Cd1 Mg1 O4 Sn2 in Amm2 by HSE06 hybrid DFT -> calculated direct band gap 1.453 eV
Ca2 O6 Sc1 V1 in I4/m, biaxially strained by +2% in the (001) plane by HSE06 hybrid DFT -> calculated direct band gap 2.831 eV
Si5GeN8 in Pm, +1% biaxial strain in the (001) plane by GFN1-xTB (tight binding) -> calculated direct band gap 4.020 eV
Rb2WO4 in Fd-3m by DFT (PBE) -> calculated direct band gap 4.565 eV
O6 Sn1 Sr2 Ti1 in P4/mmm by B3LYP -> calculated direct band gap 4.888 eV
Ba1 O6 Pb1 Ti2 in Amm2, fixed BaPbSn<sub>2</sub>O<sub>6</sub> cell by HSE06 hybrid DFT -> calculated direct band gap 4.097 eV
Ge3 Si7 in Cm, +2.4% uniaxial strain parallel to [100] by HSE06@PBE -> calculated direct band gap 1.150 eV
InGa2Al2P5 in Cm, on the lattice of InGa2Al2As5 by PBEsol+D3(BJ) -> calculated direct band gap 1.093 eV